Simulation summary

1. interstitial N near the interface of amorphous SiO2 on amorphous InGaZnO4, 1.8 Å into the amorphous InGaZnO4 from interface 2, bonded to 1 Ga + 2 O at charge +3, bonded to 1 In + 1 O + 1 Si + 1 Zn at charge -1: HSE06 (remark: one site in one model; the glass itself may hold the carrier; this method missed its lab check) Et − Ev (+1/0), a-InGaZnO4 1.91 eV, energy from the +1/0 transition level up to the amorphous InGaZnO4 CBM 0.72 eV, Et − Ev (+1/0), a-SiO2 3.07 eV, energy from the +1/0 transition level up to the amorphous SiO2 CBM 4.40 eV